Simulation summary

Task: estimate the DFT-HSE06 result for Y3BiC6N12 (R3).
Answer: excess enthalpy over a mechanical mixture of R-3c Y2C3N6 and R-3c Bi2C3N6 -0.303 meV/atom

Task: estimate the BEEF-vdW result for rhombohedral YBi3C6N12 (R3) (remark: doubtful: it includes the strain energy of another functional's geometry).
Answer: excess enthalpy over a mechanical mixture of R-3c Y2C3N6 and R-3c Bi2C3N6 -2.064 meV/atom